DFT results

formula	theory	remark	reaction energy with each species adsorbed separately [eV]
reaction Rh(C2H4)2(Cp)* → Rh(C2H4)2* + (Cp)* on Rh(100)	optB88-vdW//rev-vdW-DF2	this method puts whole depositions too far uphill; an adsorbate's ring lies on the surface, and has nearly left its metal	-1.31
CH3CCHC(a) → CH2CCHC(a) + H(a) on the Ir(100) facet	optB88-vdW//rev-vdW-DF2	not checked against measurements	-0.03